r2SCAN with a full core hole predicts that an O atom (neighbours Zn at 1.91 Å (which has 4 O), In at 2.09 Å (5 O), In at 2.18 Å (6 O), In at 2.27 Å (6 O)) in amorphous InGaZnO4 (defect-free, quenched sample 4, 1 eV broadening, energy scale calibrated to ZnO's measured peak) (remark: not checked against measurements; a learned potential made the glass) has an O K-edge XAS peak cross-section (1st of 3 peaks) of 1.29 Mb, a X-ray absorption cross-section σ at the 2nd of 3 O K-edge peaks of 0.84 Mb and an O K-edge XAS peak height (absolute cross section, 3rd of 3 peaks) of 0.70 Mb.